Calculated properties

MgTe (Fm-3m); PBEsol on HSE06 bands+SOC; spherically averaged electron mobility μn (300 K): 223.5 cm²/Vs; directionally averaged hole mobility at 300 K: 37.34 cm²/Vs
wurtzite BP, -2.4% isotropic strain within the (11-20) plane; PBEsol on HSE06 bands+SOC (remark: doubtful); spherically averaged electron mobility μn (300 K): 900.0 cm²/Vs; 300 K electron mobility averaged within the strain plane: 323.2 cm²/Vs; 300 K electron mobility, perpendicular to the plane of strain: 2054 cm²/Vs; μh,⊥ (⊥ to strained plane, T = 300 K): 2999 cm²/Vs; vs lab value: unstrained BP (sphalerite, F-43m): hole mobility = 70 cm²/(V s) (300 K, low-temperature form); unstrained BP (zincblende, F-43m): electron mobility = 40 cm²/(V s) (300 K, approximate)
AlBN2 (Pm), sheared by +3.6% between the [010] and [100] axes; PBEsol on HSE06 bands+SOC; spherically averaged electron mobility μn (300 K): 141.3 cm²/Vs
2H-SiC (P63mc), -1.5% biaxial strain in the (0001) plane; PBEsol on HSE06 bands+SOC; spherically averaged electron mobility μn (300 K): 1652 cm²/Vs; 300 K electron mobility, perpendicular to the plane of strain: 2217 cm²/Vs; directionally averaged hole mobility at 300 K: 138.6 cm²/Vs; 300 K average hole mobility in the plane of the applied strain: 149.8 cm²/Vs; μh,⊥ (⊥ to strained plane, T = 300 K): 116.1 cm²/Vs; vs lab value: unstrained SiC (4H): electron mobility = 1000 cm²/(V s) (bulk mobility, upper value); unstrained SiC (6H, P63mc): hole mobility = 40 cm²/(V s) (300 K, drift mobility)
zincblende AlP, -4.5% isotropic strain within the (001) plane; PBEsol on HSE06 bands+SOC; spherically averaged electron mobility μn (300 K): 617.2 cm²/Vs; 300 K electron mobility averaged within the strain plane: 546.3 cm²/Vs; 300 K electron mobility, perpendicular to the plane of strain: 758.8 cm²/Vs; directionally averaged hole mobility at 300 K: 150.6 cm²/Vs; 300 K average hole mobility in the plane of the applied strain: 163.5 cm²/Vs; μh,⊥ (⊥ to strained plane, T = 300 K): 124.8 cm²/Vs; vs lab value: unstrained AlP (zincblende, F-43m): electron mobility = 80 cm²/(V s) (300 K, high-purity)
half-Heusler PtHfGe, -1% isotropic strain within the (110) plane; PBEsol on HSE06 bands+SOC; spherically averaged electron mobility μn (300 K): 68.32 cm²/Vs; 300 K electron mobility averaged within the strain plane: 62.35 cm²/Vs; 300 K electron mobility, perpendicular to the plane of strain: 80.26 cm²/Vs; directionally averaged hole mobility at 300 K: 296.1 cm²/Vs; 300 K average hole mobility in the plane of the applied strain: 364.0 cm²/Vs; μh,⊥ (⊥ to strained plane, T = 300 K): 160.3 cm²/Vs
AlN; PBEsol on HSE06 bands+SOC; spherically averaged electron mobility μn (300 K): 800.3 cm²/Vs; basal-plane electron mobility at 300 K: 925.4 cm²/Vs; electron mobility μe in the c direction at 300 K: 550.1 cm²/Vs; longitudinal electron mobility (parallel to stress, 300 K): 925.4 cm²/Vs; mean transverse electron mobility (⊥ to the loading axis, 300 K): 737.8 cm²/Vs; directionally averaged hole mobility at 300 K: 68.79 cm²/Vs; vs lab value: electron mobility = 426 cm²/(V s), electron mobility = 425 cm²/(V s), hole mobility = 14 cm²/(V s) (wurtzite, highest value)
ScInN2 (R-3m), +1.2% biaxial strain in the (10-10) plane; PBEsol on HSE06 bands+SOC; spherically averaged electron mobility μn (300 K): 105.5 cm²/Vs; 300 K electron mobility averaged within the strain plane: 106.1 cm²/Vs; 300 K electron mobility, perpendicular to the plane of strain: 104.2 cm²/Vs; directionally averaged hole mobility at 300 K: 168.5 cm²/Vs; 300 K average hole mobility in the plane of the applied strain: 94.75 cm²/Vs; μh,⊥ (⊥ to strained plane, T = 300 K): 316.1 cm²/Vs